Calculated properties

At the LDA level, a (110) surface slab of Mg1 Ti1 Zn2 (about 9 Å thick, with Cd for the outermost Mg) shows a N(E) within ~0.2 eV of EF of 0.721 states/eV per atom.

At the rMS-RPBEl level, hexagonal In3 Ir2 Rh1 Zr3 (space group P-62m, No. 189) (remark: doubtful: it includes the strain energy of another functional's geometry) shows a formation energy from the elements of -0.69 eV atom⁻¹.

At the PET-OMAD-S (machine-learned potential) level, LaCdInGaAl4 (space group P4mm) (remark: doubtful: the cell and its end members may not have kept one structure) shows a ΔE_mix vs. P4/mmm LaCdGa2Al4 and P4/mmm LaCdIn2Al4 of 0.958 meV/atom.

According to LDA, hexagonal Au1 Si1 Y1 (space group P-62m, No. 189) has a calculated band gap of 0.00 eV.

At the PET-OMat-S (machine-learned potential) level, hexagonal Ga1 Ir1 V1 (space group P-62m, No. 189) (remark: without LO-TO splitting) shows an ω_max(Γ) of 285 1/cm.

According to SevenNet-l3i5 (machine-learned potential), a (101)-oriented surface of tetragonal Cu1 O1 P1 Th1 (space group P4/nmm, No. 129) (10.5 Å film) has a surface energy σ of 1.13 J/m^2.

According to r²SCAN, orthorhombic As2 Ta1 W1 (space group Amm2, No. 38) has a mean nearest-neighbour (NN) distance of tantalum for a coordination number of 5 of 2.645 Å.

At the r²SCAN level, monoclinic Ag5 Pt7 (space group C2/m, No. 12) shows a lattice parameter along the a axis of 9.787 Å, a lattice parameter b of 5.617 Å, a c lattice constant of 8.436 Å, a density ρ of 16.61 g/cm3, an average nearest-neighbor distance of 2.783 Å and a conventional unit cell angle β of 124.8 degrees.